Computed values

Q: What does PBEsol give for SnTiPbSrO6 (space group Pmmm)?
A: The D_calc is 7.295 g/cm³, the mean nearest-neighbour distance is 2.132 angstrom, the lattice parameter a is 4.005 angstrom, the b is 5.619 angstrom, the c-axis lattice parameter is 5.638 angstrom and the average distance from the Pb site to its 12 nearest neighbors is 2.832 angstrom.

Task: estimate the RPBE result for MoTaN2 (space group P-6m2).
Answer: average DOS within approximately ±0.2 eV of the Fermi level 0.407 states/eV per atom

Task: estimate the LDA result for CdCl2-type CdBr2.
Answer: mean electronic dielectric constant ε∞ 4.354, directionally averaged long-wavelength refractive index 2.087 and ne − no -0.185
Measurements on it find a refractive index of 1.866 (at 589 nm, least principal value).

Q: What does r2SCAN give for ZrGeSi2O8 (space group C2) (remark: doubtful)?
A: The harmonic average of the effective mass of holes over crystal directions is 3.271 m_0.

Task: estimate the PBE+D3(BJ) result for SnPbNa2O4 (space group P-6m2) (under 2.5 GPa pressure).
Answer: average DOS within approximately ±0.2 eV of the Fermi level 0.105 states/eV per atom

Task: estimate the PBEsol result for Ge2HfN4 (space group P21/m).
Answer: mean atomic volume 13.6 Å3/atom

Task: estimate the PBE result for TiSiO4 (space group P2) (biaxially strained by +2% in the (010) plane) (remark: doubtful).
Answer: me* 6.15 m_0

Q: What does r2SCAN give for Mo2W3Si10 (space group Fmmm) (applied [100]–[001] shear of +1.2%)?
A: The mean nearest-neighbour distance is 2.586 angstrom, the shortest bond length from Si to its first coordination sphere is 2.573 angstrom and the d_max from Si to its first coordination shell is 2.633 angstrom.

Task: estimate the PET-OMAD-S (machine-learned potential) result for Zn2Au (space group I4/mmm).
Answer: mean atomic volume 14.9 Å3/atom

Q: What does optB88-vdW give for RuAsI (space group P-6m2) (remark: doubtful: it includes the strain energy of another functional's geometry)?
A: The E_form is 0.05 eV atom⁻¹.

Task: estimate the PBEsol result for Mg4Pb4S7Se (space group Cm) (biaxially strained by -1% in the (100) plane).
Answer: lattice parameter a 16.72 angstrom, b 8.554 angstrom, c-axis lattice parameter 5.951 angstrom, D_calc 4.797 g/cm³, mean nearest-neighbour distance 2.566 angstrom and shortest bond length from Mg to its first coordination sphere 2.432 angstrom

Q: What does PET-OMat-S (machine-learned potential) give for Hf3VCN3 (space group I4mm) (+1% biaxial strain in the (001) plane, other dimensions held)?
A: The strain energy is 4.308 meV per atom and the average in-plane stress (σxx + σyy)/2 (tensile > 0) is 5.913 GPa.

Q: What does GFN1-xTB (tight binding) give for hcp Ru (space group P63/mmc) (-2.4% biaxial strain in the (11-20) plane)?
A: The lowest q = 0 optical phonon frequency ν_opt (minus sign if imaginary) is 172.4 cm-1.

Q: What does LDA give for hexagonal diamond Si (space group P63/mmc)?
A: The S-wave velocity of the polycrystalline material is 5.138 km s⁻¹ and the Debye temperature ΘD from the average sound velocity is 625.8 K.
Experiment gives Si (Fd-3m) a transverse speed of sound of 5.33 km/s and a Debye temperature of 625 K (approximate value).

Task: estimate the r2SCAN result for ZnCdS2 (space group P3m1).
Answer: mean atomic volume 22.4 Å3/atom

Q: What does PBE give for Be2Li2GeS (space group P4mm) (remark: doubtful)?
A: The mean electronic dielectric constant ε∞ is 9.437.